Simulation summary

crystal & case & functional & remark & nuclear quadrupole coupling constant C_Q of ¹⁷O [MHz] & quadrupolar asymmetry parameter η$_{Q}$ \\
\hline
amorphous In-Ga-Zn oxide (In:Ga:Zn = 4:1:1) & O atom (neighbours In at 2.07 Å (which has 5 O), In at 2.14 Å (4 O), In at 2.20 Å (6 O); 2.36 Å from the defect) at an O vacancy (charge +2; the missing O was bonded to 4 In; nearest metals In at 2.2 Å, In at 2.5 Å, In at 2.5 Å, In at 2.6 Å and In at 3.1 Å) & r2SCAN & such values missed their lab check; a learned potential made the glass & 3.58 & 0.55 \\